formula	space group	theory	remark	formation energy [eV per atom]
CrRh2	Cm, No. 8	hybrid DFT (HSE06)	-	0.34
F8SbTl	Amm2, No. 38	PET-MAD-S 1.6 (machine-learned potential)	-	-2.23
Be3ZnTe3S	Ima2	PET-OMAD-S+D3(BJ) (machine-learned potential)	-	-0.42
AuGaGeSe4	I-4, No. 82	GAM	-	-0.29
CuO2	P42/mnm, No. 136	SevenNet-0 (machine-learned potential)	doubtful: it includes the strain energy of another functional's geometry	-0.13
Al5Cu3NiPt	P4mm, No. 99	MS-B86bl	doubtful: it includes the strain energy of another functional's geometry	-0.50
PdSi2	Fm-3m, No. 225	DFT (r2SCAN)	-	-0.15
Mg2HgSe3	C2/m	PET-MAD-S 1.6 (machine-learned potential)	-	-0.97
Mg5PbSe6	C2/m, No. 12	DFT (PBEsol)	-	-1.11
CuAlS2	R-3m	PET-OMat-S (machine-learned potential)	-	-0.72
Mg2B3	C2/m	hybrid DFT (HSE06)	doubtful: the cell's symmetry or starting geometry may have kept it from a lower structure	0.65
Ge2In4La2Rh	I4/mmm, No. 139	DFT (r2SCAN)	-	-0.67